Q: What does r²SCAN with spin–orbit coupling give for conduction-band electrons in monoclinic Dy2O2(SO4) [C2/c]?
A: The Seebeck coefficient at 600 K (doping 1e+18 per cm³) is -614 μV/K, the Seebeck coefficient at 600 K (doping 1e+19 per cm³) is -416 μV/K, the Seebeck coefficient at 600 K (doping 1e+20 per cm³) is -226 μV/K and the Seebeck coefficient at 600 K (doping 1e+21 per cm³) is -66 μV/K.

Task: estimate the HSE06 with spin–orbit coupling result for electrons in C2H10Li2N2O8S2 [C2/c].
Answer: Seebeck coefficient at 600 K (doping 1e+18 per cm³) -594 μV/K, Seebeck coefficient at 600 K (doping 1e+19 per cm³) -396 μV/K, Seebeck coefficient at 600 K (doping 1e+20 per cm³) -204 μV/K and Seebeck coefficient at 600 K (doping 1e+21 per cm³) -55 μV/K

Q: What does r²SCAN with spin–orbit coupling give for holes in rhombohedral Ca3SeO6 [R-3]?
A: The Seebeck coefficient at 600 K (doping 1e+18 per cm³) is 823 μV/K, the Seebeck coefficient at 600 K (doping 1e+19 per cm³) is 625 μV/K, the Seebeck coefficient at 600 K (doping 1e+20 per cm³) is 426 μV/K and the Seebeck coefficient at 600 K (doping 1e+21 per cm³) is 230 μV/K.

Q: What does r²SCAN with spin–orbit coupling give for electrons in KNaTiO3 [C2/c] (remark: The electrons are so heavy that they may hop rather than move in bands, which the calculation assumes)?
A: The Seebeck coefficient at 600 K (doping 1e+18 per cm³) is -786 μV/K, the Seebeck coefficient at 600 K (doping 1e+19 per cm³) is -587 μV/K, the Seebeck coefficient at 600 K (doping 1e+20 per cm³) is -389 μV/K and the Seebeck coefficient at 600 K (doping 1e+21 per cm³) is -194 μV/K.

Task: estimate the r²SCAN with spin–orbit coupling result for conduction-band electrons in cubic Sr2FeH6 [Fm-3m].
Answer: Seebeck coefficient at 600 K (doping 1e+18 per cm³) -718 μV/K, Seebeck coefficient at 600 K (doping 1e+19 per cm³) -520 μV/K, Seebeck coefficient at 600 K (doping 1e+20 per cm³) -324 μV/K and Seebeck coefficient at 600 K (doping 1e+21 per cm³) -145 μV/K

Task: estimate the r²SCAN with spin–orbit coupling result for conduction-band electrons in monoclinic Ba5Bi2O2 [C2/m] (remark: The undoped crystal's own electrons and holes change the coefficient by 10 μV/K or more up to 10¹⁸ per cm³ at 900 K, and the second set's often at heavier doping and lower temperature too. Those values hang on the gap, and on giving electrons and holes the same relaxation time. r2SCAN usually makes a gap too narrow. HSE06 gives these bands a gap of 1.11 eV).
Answer: Seebeck coefficient at 600 K (doping 1e+18 per cm³) -632 μV/K, Seebeck coefficient at 600 K (doping 1e+19 per cm³) -435 μV/K, Seebeck coefficient at 600 K (doping 1e+20 per cm³) -244 μV/K and Seebeck coefficient at 600 K (doping 1e+21 per cm³) -101 μV/K

Task: estimate the r²SCAN with spin–orbit coupling result for conduction-band electrons in tetragonal Na2HgO2 [I4/mmm].
Answer: Seebeck coefficient at 600 K (doping 1e+18 per cm³) -673 μV/K, Seebeck coefficient at 600 K (doping 1e+19 per cm³) -475 μV/K, Seebeck coefficient at 600 K (doping 1e+20 per cm³) -277 μV/K and Seebeck coefficient at 600 K (doping 1e+21 per cm³) -89 μV/K

Task: estimate the HSE06 with spin–orbit coupling result for holes in CaSn2F6 [P-1].
Answer: Seebeck coefficient at 600 K (doping 1e+18 per cm³) 720 μV/K, Seebeck coefficient at 600 K (doping 1e+19 per cm³) 522 μV/K, Seebeck coefficient at 600 K (doping 1e+20 per cm³) 324 μV/K and Seebeck coefficient at 600 K (doping 1e+21 per cm³) 129 μV/K

Q: What does r²SCAN with spin–orbit coupling give for holes in trigonal Tm2O2(CN2) [P-3m1]?
A: The Seebeck coefficient at 600 K (doping 1e+18 per cm³) is 792 μV/K, the Seebeck coefficient at 600 K (doping 1e+19 per cm³) is 594 μV/K, the Seebeck coefficient at 600 K (doping 1e+20 per cm³) is 396 μV/K and the Seebeck coefficient at 600 K (doping 1e+21 per cm³) is 201 μV/K.

Q: What does r²SCAN with spin–orbit coupling give for holes in orthorhombic IrS2 [Pnma] (remark: The undoped crystal's own electrons and holes change the coefficient by 10 μV/K or more up to 10¹⁸ per cm³ at 600 K and up to 10²⁰ at 900 K, and the second set's often at heavier doping and lower temperature too. Those values hang on the gap, and on giving electrons and holes the same relaxation time. r2SCAN usually makes a gap too narrow. HSE06 gives these bands a gap of 1.11 eV)?
A: The Seebeck coefficient at 600 K (doping 1e+18 per cm³) is 392 μV/K, the Seebeck coefficient at 600 K (doping 1e+19 per cm³) is 503 μV/K, the Seebeck coefficient at 600 K (doping 1e+20 per cm³) is 314 μV/K and the Seebeck coefficient at 600 K (doping 1e+21 per cm³) is 126 μV/K.

Q: What does r²SCAN with spin–orbit coupling give for conduction-band electrons in orthorhombic LuAsSe [Pnma] (remark: The undoped crystal's own electrons and holes change the coefficient by 10 μV/K or more up to 10¹⁹ per cm³ at 300 K, up to 10²⁰ at 600 K and up to 10²⁰ at 900 K, and the second set's often at heavier doping and lower temperature too. Those values hang on the gap, and on giving electrons and holes the same relaxation time. r2SCAN usually makes a gap too narrow)?
A: The Seebeck coefficient at 600 K (doping 1e+18 per cm³) is -82 μV/K, the Seebeck coefficient at 600 K (doping 1e+19 per cm³) is -109 μV/K, the Seebeck coefficient at 600 K (doping 1e+20 per cm³) is -164 μV/K and the Seebeck coefficient at 600 K (doping 1e+21 per cm³) is -53 μV/K.

Task: estimate the r²SCAN with spin–orbit coupling result for holes in LiSbF4 [P213] (remark: The holes are so heavy that they may hop rather than move in bands, which the calculation assumes).
Answer: Seebeck coefficient at 600 K (doping 1e+18 per cm³) 830 μV/K, Seebeck coefficient at 600 K (doping 1e+19 per cm³) 632 μV/K, Seebeck coefficient at 600 K (doping 1e+20 per cm³) 433 μV/K and Seebeck coefficient at 600 K (doping 1e+21 per cm³) 230 μV/K

Q: What does HSE06 with spin–orbit coupling give for holes in orthorhombic SrLaAuO3 [Cmcm]?
A: The Seebeck coefficient at 600 K (doping 1e+18 per cm³) is 746 μV/K, the Seebeck coefficient at 600 K (doping 1e+19 per cm³) is 548 μV/K, the Seebeck coefficient at 600 K (doping 1e+20 per cm³) is 351 μV/K and the Seebeck coefficient at 600 K (doping 1e+21 per cm³) is 163 μV/K.

Q: What does r²SCAN with spin–orbit coupling give for holes in rhombohedral CsHoS2 [R-3m]?
A: The Seebeck coefficient at 600 K (doping 1e+18 per cm³) is 661 μV/K, the Seebeck coefficient at 600 K (doping 1e+19 per cm³) is 463 μV/K, the Seebeck coefficient at 600 K (doping 1e+20 per cm³) is 275 μV/K and the Seebeck coefficient at 600 K (doping 1e+21 per cm³) is 135 μV/K.

Task: estimate the HSE06 with spin–orbit coupling result for holes in tetragonal Ti2Ni2AlSb [I-42d].
Answer: Seebeck coefficient at 600 K (doping 1e+18 per cm³) 627 μV/K, Seebeck coefficient at 600 K (doping 1e+19 per cm³) 604 μV/K, Seebeck coefficient at 600 K (doping 1e+20 per cm³) 408 μV/K and Seebeck coefficient at 600 K (doping 1e+21 per cm³) 212 μV/K

Q: What does HSE06 with spin–orbit coupling give for conduction-band electrons in orthorhombic Na2LiAlP2 [Cmce]?
A: The Seebeck coefficient at 600 K (doping 1e+18 per cm³) is -628 μV/K, the Seebeck coefficient at 600 K (doping 1e+19 per cm³) is -430 μV/K, the Seebeck coefficient at 600 K (doping 1e+20 per cm³) is -237 μV/K and the Seebeck coefficient at 600 K (doping 1e+21 per cm³) is -78 μV/K.

Task: estimate the r²SCAN with spin–orbit coupling result for holes in monoclinic CaSnS2 [P21/m] (remark: The undoped crystal's own electrons and holes change the coefficient by 10 μV/K or more up to 10¹⁸ per cm³ at 900 K, and the second set's often at heavier doping and lower temperature too. Those values hang on the gap, and on giving electrons and holes the same relaxation time. r2SCAN usually makes a gap too narrow. HSE06 gives these bands a gap of 0.81 eV).
Answer: Seebeck coefficient at 600 K (doping 1e+18 per cm³) 432 μV/K, Seebeck coefficient at 600 K (doping 1e+19 per cm³) 237 μV/K and Seebeck coefficient at 600 K (doping 1e+20 per cm³) 71 μV/K

Q: What does HSE06 with spin–orbit coupling give for conduction-band electrons in tetragonal Ag2GaBO4 [I-4]?
A: The Seebeck coefficient at 600 K (doping 1e+18 per cm³) is -447 μV/K, the Seebeck coefficient at 600 K (doping 1e+19 per cm³) is -253 μV/K and the Seebeck coefficient at 600 K (doping 1e+20 per cm³) is -94 μV/K.

Task: estimate the r²SCAN with spin–orbit coupling result for conduction-band electrons in monoclinic Sr2LaBiO6 [P21/c].
Answer: Seebeck coefficient at 600 K (doping 1e+18 per cm³) -571 μV/K, Seebeck coefficient at 600 K (doping 1e+19 per cm³) -376 μV/K, Seebeck coefficient at 600 K (doping 1e+20 per cm³) -206 μV/K and Seebeck coefficient at 600 K (doping 1e+21 per cm³) -88 μV/K

Task: estimate the r²SCAN with spin–orbit coupling result for holes in RbGeBr3 [Pna21].
Answer: Seebeck coefficient at 600 K (doping 1e+18 per cm³) 446 μV/K, Seebeck coefficient at 600 K (doping 1e+19 per cm³) 254 μV/K and Seebeck coefficient at 600 K (doping 1e+20 per cm³) 99 μV/K

Q: What does HSE06 with spin–orbit coupling give for holes in tetragonal MgHg2Cd2Te5 [I-4m2]?
A: The Seebeck coefficient at 600 K (doping 1e+18 per cm³) is 556 μV/K, the Seebeck coefficient at 600 K (doping 1e+19 per cm³) is 360 μV/K, the Seebeck coefficient at 600 K (doping 1e+20 per cm³) is 177 μV/K and the Seebeck coefficient at 600 K (doping 1e+21 per cm³) is 52 μV/K.

Q: What does r²SCAN with spin–orbit coupling give for conduction-band electrons in trigonal MgZnSeS [P3m1]?
A: The Seebeck coefficient at 600 K (doping 1e+18 per cm³) is -383 μV/K, the Seebeck coefficient at 600 K (doping 1e+19 per cm³) is -196 μV/K and the Seebeck coefficient at 600 K (doping 1e+20 per cm³) is -63 μV/K.

Task: estimate the HSE06 with spin–orbit coupling result for conduction-band electrons in fergusonite YNbO4 [C2/c].
Answer: Seebeck coefficient at 600 K (doping 1e+18 per cm³) -755 μV/K, Seebeck coefficient at 600 K (doping 1e+19 per cm³) -557 μV/K, Seebeck coefficient at 600 K (doping 1e+20 per cm³) -360 μV/K and Seebeck coefficient at 600 K (doping 1e+21 per cm³) -174 μV/K

Q: What does r²SCAN with spin–orbit coupling give for conduction-band electrons in tetragonal InAlP2 [I-42d]?
A: The Seebeck coefficient at 600 K (doping 1e+18 per cm³) is -540 μV/K, the Seebeck coefficient at 600 K (doping 1e+19 per cm³) is -348 μV/K, the Seebeck coefficient at 600 K (doping 1e+20 per cm³) is -189 μV/K and the Seebeck coefficient at 600 K (doping 1e+21 per cm³) is -84 μV/K.

Task: estimate the r²SCAN with spin–orbit coupling result for holes in rhombohedral Pt2S3 [R-3m] (remark: The undoped crystal's own electrons and holes change the coefficient by 10 μV/K or more up to 10²¹ per cm³ at 300 K, up to 10²¹ at 600 K and up to 10²¹ at 900 K, and the second set's often at heavier doping and lower temperature too. Those values hang on the overlap, and on giving electrons and holes the same relaxation time. r2SCAN can close a real gap. HSE06 gives these bands no gap).
Answer: Seebeck coefficient at 600 K (doping 1e+18 per cm³) 18 μV/K, Seebeck coefficient at 600 K (doping 1e+19 per cm³) 18 μV/K, Seebeck coefficient at 600 K (doping 1e+20 per cm³) 18 μV/K and Seebeck coefficient at 600 K (doping 1e+21 per cm³) 16 μV/K

Task: estimate the HSE06 with spin–orbit coupling result for conduction-band electrons in anatase HfO2.
Answer: Seebeck coefficient at 600 K (doping 1e+18 per cm³) -543 μV/K, Seebeck coefficient at 600 K (doping 1e+19 per cm³) -347 μV/K, Seebeck coefficient at 600 K (doping 1e+20 per cm³) -163 μV/K and Seebeck coefficient at 600 K (doping 1e+21 per cm³) -45 μV/K

Task: estimate the r²SCAN with spin–orbit coupling result for conduction-band electrons in monoclinic Ca2Ti3O8 [C2/m].
Answer: Seebeck coefficient at 600 K (doping 1e+18 per cm³) -766 μV/K, Seebeck coefficient at 600 K (doping 1e+19 per cm³) -568 μV/K, Seebeck coefficient at 600 K (doping 1e+20 per cm³) -371 μV/K and Seebeck coefficient at 600 K (doping 1e+21 per cm³) -182 μV/K

Task: estimate the HSE06 with spin–orbit coupling result for electrons in CeHf3O8 [P1] (remark: The electrons are so heavy that they may hop rather than move in bands, which the calculation assumes).
Answer: Seebeck coefficient at 600 K (doping 1e+18 per cm³) -872 μV/K, Seebeck coefficient at 600 K (doping 1e+19 per cm³) -673 μV/K, Seebeck coefficient at 600 K (doping 1e+20 per cm³) -475 μV/K and Seebeck coefficient at 600 K (doping 1e+21 per cm³) -275 μV/K

Q: What does HSE06 with spin–orbit coupling give for holes in La3CuSiSe7 [P63]?
A: The Seebeck coefficient at 600 K (doping 1e+18 per cm³) is 617 μV/K, the Seebeck coefficient at 600 K (doping 1e+19 per cm³) is 420 μV/K, the Seebeck coefficient at 600 K (doping 1e+20 per cm³) is 232 μV/K and the Seebeck coefficient at 600 K (doping 1e+21 per cm³) is 69 μV/K.

Q: What does r²SCAN with spin–orbit coupling give for electrons in LiN3 [C2/m]?
A: The Seebeck coefficient at 600 K (doping 1e+18 per cm³) is -723 μV/K, the Seebeck coefficient at 600 K (doping 1e+19 per cm³) is -525 μV/K, the Seebeck coefficient at 600 K (doping 1e+20 per cm³) is -332 μV/K and the Seebeck coefficient at 600 K (doping 1e+21 per cm³) is -171 μV/K.

Task: estimate the r²SCAN with spin–orbit coupling result for conduction-band electrons in tetragonal Mg3Hg2Se5 [I-4m2].
Answer: Seebeck coefficient at 600 K (doping 1e+18 per cm³) -352 μV/K, Seebeck coefficient at 600 K (doping 1e+19 per cm³) -171 μV/K and Seebeck coefficient at 600 K (doping 1e+20 per cm³) -55 μV/K

Q: What does HSE06 with spin–orbit coupling give for conduction-band electrons in orthorhombic Li2BaSi [Pmmn]?
A: The Seebeck coefficient at 600 K (doping 1e+18 per cm³) is 20 μV/K, the Seebeck coefficient at 600 K (doping 1e+19 per cm³) is 15 μV/K, the Seebeck coefficient at 600 K (doping 1e+20 per cm³) is -33 μV/K and the Seebeck coefficient at 600 K (doping 1e+21 per cm³) is -38 μV/K.